Calculated properties

Compound & Symmetry & System & Method & Remark & Result \\
\hline
In$_2$AlP$_2$Sb & P-3m1 & - & GGA-PBEsol & - & density of states N(E) averaged over approximately E$_F$ ± 0.2 eV 0.366 states/eV per atom \\
WPd3 & P63/mmc & - & GGA-PBEsol & - & density of states N(E) averaged over approximately E$_F$ ± 0.2 eV 0.761 states/eV per atom; G$_{VRH}$ 99.52 GPa; Hill-averaged Young's modulus 263.8 GPa; single-crystal elastic constant C11 406.0 GPa; single-crystal elastic constant C12 198.7 GPa; single-crystal elastic constant C13 153.3 GPa \\
Ta$_2$CrIr & P4/mmm & - & SCAN & - & density of states N(E) averaged over approximately E$_F$ ± 0.2 eV 0.640 states/eV per atom; average v$_F$ 4.180 10⁵ m/s \\
Pb3Se4 & C2/m & on the lattice of Sn3Se4 & BEEF-vdW & - & density of states N(E) averaged over approximately E$_F$ ± 0.2 eV 0.468 states/eV per atom \\
CrB-type scandium monosilicide & Cmcm & -1% strain applied along the [010] axis & GAM & - & density of states N(E) averaged over approximately E$_F$ ± 0.2 eV 0.477 states/eV per atom; average v$_F$ 4.902 10⁵ m/s; E$_{strain}$ 1.753 meV/atom; uniaxial normal stress (compression negative) -3.015 GPa \\
rock-salt hafnium mononitride & Fm-3m & - & GGA-PBEsol & - & density of states N(E) averaged over approximately E$_F$ ± 0.2 eV 0.297 states/eV per atom; average v$_F$ 11.09 10⁵ m/s \\
BaCuSi$_2$ & R-3m & - & SCAN & - & density of states N(E) averaged over approximately E$_F$ ± 0.2 eV 0.332 states/eV per atom \\
Zr$_6$Sn$_2$O & P-3m1 & - & GGA-PBEsol & - & density of states N(E) averaged over approximately E$_F$ ± 0.2 eV 0.894 states/eV per atom \\
Sc3Cu2Zn & P4/mmm & -0.5% uniaxial strain along [110] & HSE06 hybrid DFT & - & density of states N(E) averaged over approximately E$_F$ ± 0.2 eV 0.501 states/eV per atom; E$_{strain}$ 0.132 meV/atom; uniaxial normal stress (compression negative) -0.624 GPa \\
In7Sn3 & C2/m & - & HSEsol & - & density of states N(E) averaged over approximately E$_F$ ± 0.2 eV 0.407 states/eV per atom \\
PtAu$_4$ & I4/m & biaxially strained by +1.5% in the (100) plane & r2SCAN meta-GGA & - & density of states N(E) averaged over approximately E$_F$ ± 0.2 eV 0.311 states/eV per atom; E$_{strain}$ 2.087 meV/atom; average in-plane stress (tensile positive) 1.237 GPa \\
Zn$_2$ScPd$_2$ & C2/m & keeping the Mg$_2$ScPd$_2$ lattice & HSE06 hybrid DFT & - & density of states N(E) averaged over approximately E$_F$ ± 0.2 eV 0.344 states/eV per atom \\
Hf3Se4Te2 & C2/m & -1.5% biaxial strain in the (100) plane & optB88-vdW & - & density of states N(E) averaged over approximately E$_F$ ± 0.2 eV 0.126 states/eV per atom; E$_{strain}$ 3.283 meV/atom; average in-plane stress (tensile positive) -1.130 GPa \\
Pd5Pt & P4/mmm & - & HSE06 hybrid DFT & doubtful: it relaxed to a cell whose proportions differ from the given one's by over 8% & density of states N(E) averaged over approximately E$_F$ ± 0.2 eV 1.175 states/eV per atom \\
Hf2WAg & P4/mmm & - & r2SCAN-L & - & density of states N(E) averaged over approximately E$_F$ ± 0.2 eV 0.799 states/eV per atom; average v$_F$ 4.001 10⁵ m/s \\
Na$_2$MoBr$_6$ & R-3 & under uniaxial strain of -4.5% in the [11-20] direction, other dimensions fixed & rVV10 & - & density of states N(E) averaged over approximately E$_F$ ± 0.2 eV 0.573 states/eV per atom; spin polarization near the Fermi level 100 %; highest spin magnetic moment among all atomic sites 1.651 μB; E$_{strain}$ 6.511 meV/atom; uniaxial normal stress (compression negative) -1.756 GPa \\